First-principles data

a tunnelling model on r²SCAN (VASP, relaxed) predicts that As-doped a-Ti₀.₅₀Si₀.₅₀/Si contact sample 26 (dopant on Si site 2, layer 2, coordination: 1 Ti + 4 Si) has a log10 of the contact resistivity in Ω cm² of -9.39.
a tunnelling model on r²SCAN (VASP, relaxed) gives Al for Si in plane 2 (site 1, with 4 Si as neighbours) at a contact of amorphous Ti0.50Si0.50 on Si, sample 14 a log10 of the contact resistivity in Ω cm² of -8.94.
a tunnelling model on r²SCAN (VASP, relaxed, spin orbit: False) gives the indium dopant replacing silicon at site 3 of atomic plane 2 (coordinated by 4 Si) at the interface between silicon and amorphous Ti₀.₅₀Si₀.₅₀, sample 21 a log10 of the contact resistivity in Ω cm² of -9.25.
a tunnelling model on HSE06 + SOC predicts that the Ga-on-Ge defect in atomic layer 3 (site 5, next to 2 Ge and 2 Si atoms) of the Si₀.₅Ge₀.₅/amorphous Ti₀.₅₀(Si,Ge)0.50 junction, wide sample 7 has a log10 of the contact resistivity in Ω cm² of -9.22.
a tunnelling model on HSE06 + SOC gives the phosphorus dopant replacing silicon at site 1 of atomic plane 4 (coordinated by 4 Si) at the interface between silicon and amorphous Ti₀.₃₃Si₀.₆₇, sample 3 a log10 of the contact resistivity in Ω cm² of -9.50.
a tunnelling model on r²SCAN (VASP, relaxed) gives In for Si in plane 1 (site 2, with 1 Ti, 1 Ge and 3 Si as neighbours) at a contact of amorphous Ti0.50(Si,Ge)0.50 on Si0.5Ge0.5, wide sample 9 a log10 of the contact resistivity in Ω cm² of -9.17.
a tunnelling model on r²SCAN (VASP, relaxed) predicts that P substituting for Si in atomic plane 3 of the interface between amorphous Ti₀.₅₀(Si,Ge)0.50 and Si₀.₅Ge₀.₅ (site 2, coordinated by 2 Ge and 2 Si, sample 9) has a log10 of the contact resistivity in Ω cm² of -9.45.
a tunnelling model on HSE06 + SOC predicts that the boron dopant occupying void site 1, next to 2 Co, in the amorphous Co₀.₅₀Si₀.₅₀ layer of a contact to silicon (sample 4) has a log10 of the contact resistivity in Ω cm² of -8.98.
a tunnelling model on r²SCAN (VASP, relaxed) predicts that the boron dopant replacing silicon at site 2 of atomic plane 5 (coordinated by 4 Si) at the interface between silicon and amorphous Ti₀.₅₀Si₀.₅₀, sample 1 has a log10 of the contact resistivity in Ω cm² of -9.34.
a tunnelling model on r²SCAN (VASP, unrelaxed) predicts that Si-site S at the junction of amorphous Ti₀.₅₀Si₀.₅₀ with Si (wide sample no. 2, plane 1, site no. 7, local environment: 4 Ti, 3 Si) has a log10 of the contact resistivity in Ω cm² of -9.35.
a tunnelling model on r²SCAN (VASP, relaxed, force limit: 0.01) gives Ga-doped a-Ti₀.₅₀Si₀.₅₀/Si contact sample 19 (dopant on Si site 4, layer 2, coordination: 1 Ti + 4 Si) a log10 of the contact resistivity in Ω cm² of -9.20.
a tunnelling model on r²SCAN (VASP, relaxed) gives Sb-doped a-Ti₀.₅₀Si₀.₅₀/Si contact sample 11 (dopant on Si site 1, layer 2, coordination: 1 Ti + 4 Si) a log10 of the contact resistivity in Ω cm² of -9.31.